an interstitial N2 molecule in amorphous In-Zn oxide (In:Zn = 1:5), at a site beside a void where it rests at charge 0 as an N2 molecule, with N bonded to no metal, and N bonded to no metal, Fermi level at the conduction band minimum, against N2 gas; r2SCAN (remark: a learned potential made the glass; not checked against measurements; without dispersion; one site in one model; includes a lasting rearrangement of the glass); formation energy at charge 0 1.41 eV